{"formula": "LaSmTa2O8", "sg": "P2", "xc": "hybrid DFT (HSE06)", "remark": "4f levels left out", "theoretical band gap Eg [eV]": 5.6}